First-principles data

adsorbed MoO(CH2CHCH2) on Mo(110) | optB88-vdW//rev-vdW-DF2 (remark: the same calculation in rev-vdW-DF2 missed its lab check) | formation energy (against Mo(s), CH4(g), H2O(g) and H2(g)): 0.38 eV
(N2)_i in low-density a-InGaZnO4 (ρ = 5.53 g cm⁻³), at a site beside a void where it rests at charge 0 as an N2 molecule, with N bonded to no metal, and N bonded to no metal, Fermi level at the conduction band minimum, against N2 gas | DD-PBE0 (remark: a learned potential made the glass; not checked against measurements; without dispersion; one site in one model) | formation energy (charge 0): 0.06 eV
adsorbed CH3C(C)CHC on Ru(0001) | r2SCAN+rVV10//rev-vdW-DF2 (remark: the same calculation in rev-vdW-DF2 missed its lab check) | formation energy (against CH4(g) and H2(g)): 4.27 eV
CH3CH2C(C)(O)CHCHC adsorbed on Rh(211) | r2SCAN+rVV10//rev-vdW-DF2 (remark: the same calculation in rev-vdW-DF2 missed its lab check; the slab's lower magnetic state isn't used) | formation energy (against CH4(g), H2O(g) and H2(g)): 6.55 eV